{"formula": "α-cristobalite SiO2(101) with 4.9 Q³ silanols/nm²", "case": "O atom (in C4H10AlO4; bonded to H and O) of the adsorbed product of the step O-AlMe(OiPr)* + O3 → O-AlMe(OCMe2-OOOH)* (earlier: AlMe2(OiPr) monomer binds at O-H and loses Me as CH4), adsorbed at a surface density of 0.61 × 10¹⁴ per cm²", "xc": "r2SCAN ΔSCF on r2SCAN+rVV10 geometries", "remark": "not checked against measurements; the product may have lower forms", "initial-state part of the O 1s shift (relative to O bonded to O in gaseous O3) [eV]": -1.31}